Computed values

According to rMS-RPBEl, orthorhombic Y2Ni4Si2AsP (space group Amm2) has a volume of 14.8 Å³/atom.
According to SCAN+rVV10, trigonal TiV2WN4 (space group P3m1) has a volume of 9.2 Å³/atom.